Simulation summary

Q: What does r²SCAN give for the N-terminated rock-salt TaN(111) / C54 TiSi2(001) junction (listed from the bottom up, matched at 7:3 surface cells, strained by up to 0.3%, each crystal's close-packed rows turned from the last one's by 18°, with a the shortest axis and c the longest) (remark: an idealized interface; a layer is distorted or partly rebuilt)?
A: The net areal charge density σ_Bader of the lower TaN is -7.5 e/nm² and the net charge per unit area of the upper TiSi2 from Bader analysis is 7.5 e/nm².